Computed values

3C-SiC, defect pair of B incorporated on the Si sublattice and B incorporated on the C sublattice, 3C polytype, charge -1, spin 1/2, about C3v symmetry, nucleus: C with 4 Si at 1.88 to 1.90 Å, 6.09 Å from the atom with the most spin, mean of 3 alike; HSE; ¹³C hyperfine A-tensor eigenvalue closest to zero: 4.84 MHz; ¹³C hyperfine tensor eigenvalue with the second-largest absolute value: 4.88 MHz; largest-magnitude principal value of the ¹³C hyperfine tensor: 8.51 MHz; core contribution to A_iso(¹³C): -1.16 MHz
α-Al2O3 [R-3c], C on Al's site next to La on Al's site, charge +2, spin 1/2, about C1 symmetry, nucleus: C with 3 O at 1.28 to 1.30 Å, part of the defect, 2.64 Å from the atom with the most spin; HSE; ¹³C hyperfine A-tensor eigenvalue closest to zero: -0.40 MHz; ¹³C hyperfine tensor eigenvalue with the second-largest absolute value: -0.80 MHz; largest-magnitude principal value of the ¹³C hyperfine tensor: 1.39 MHz; core contribution to A_iso(¹³C): 0.01 MHz
C [Fd-3m], Mg on C's site next to a vacancy of C, charge -2, spin 1, about D3d symmetry, nucleus: C with 4 C at 1.50 to 1.55 Å, 1.5 Å from the atom with the most spin, mean of 6 alike; HSE; ¹³C hyperfine A-tensor eigenvalue closest to zero: -4.27 MHz; ¹³C hyperfine tensor eigenvalue with the second-largest absolute value: -5.35 MHz; largest-magnitude principal value of the ¹³C hyperfine tensor: -5.58 MHz; core contribution to A_iso(¹³C): 0.50 MHz